With rev-vdW-DF2, we obtain for the (100) surface of Rh2In2Sn (P4/mbm) (7.1 Å film) a work function Φ of 4.65 eV.

With DFT-r2SCAN, we obtain for a (110)-oriented Ti5CrRh4 surface (P4/mmm) (6.3 Å thick) (remark: doubtful) a work function Φ of 4.24 eV.

With r²SCAN+D3(BJ), we obtain for a (11-20)-oriented Ti2NAs surface (R3m) (6.3 Å thick) a work function Φ of 4.16 eV.

Calculations on a (10-10) film of Ca2RhZn3 (about 9 Å thick (on the ordered crystal's own axes), with Y for the outermost Ca) with DFT-PBEsol yield a work function Φ of 3.07 eV.

Calculations on a (100)-oriented Ba8La surface (I4/mmm) (19.0 Å thick) with DFT-HSE06 yield a work function Φ of 2.34 eV.

Calculations on a (110)-oriented Mn2RuSn surface (F-43m) (6.4 Å thick) with DFT-HSE06 yield a work function Φ of 4.42 eV.

Calculations on a (10-11)-oriented Cr2Mn surface (P-3m1) (9.9 Å thick) with DFT-HSE06 yield a work function Φ of 3.90 eV.

With DFT-r2SCAN, we obtain for a (001)-oriented Ni3In4 surface (C2/m) (4.9 Å thick) a work function Φ of 4.24 eV.

With DFT-PBEsol, we obtain for a (100)-oriented BaCuSe2 surface (P4/nmm) (9.1 Å thick) a work function Φ of 4.61 eV.

Calculations on a (10-10)-oriented In3PAs2 surface (P-3m1) (3.4 Å thick) with DFT-PBEsol yield a work function Φ of 4.49 eV.

With DFT-HSE06, we obtain for a (110)-oriented YMn4Si2 surface (Cmmm) (14.7 Å thick) a work function Φ of 4.97 eV.

Calculations on a (100)-oriented SrAuBi2 surface (P4/nmm) (9.5 Å thick) with DFT-r2SCAN yield a work function Φ of 3.58 eV.

With rev-vdW-DF2, we obtain for a (10-10)-oriented LaPdHg surface (P-62m) (13.4 Å thick) a work function Φ of 3.34 eV.

Calculations on the (110) surface of Sc3Pd2 (P4/mmm) (9.2 Å film) with vdW-DF3-opt2 yield a work function Φ of 3.64 eV.

Calculations on an arsenic dopant on a sulfur site (AsS) in a sheet of TaS2 (on 1 of 24 sublattice sites) with r²SCAN+SOC yield a work function Φ of 5.23 eV.

With r²SCAN+SOC, we obtain for a (10-11)-oriented VW8Mo4 surface (R-3m) (11.4 Å thick) a work function Φ of 4.12 eV.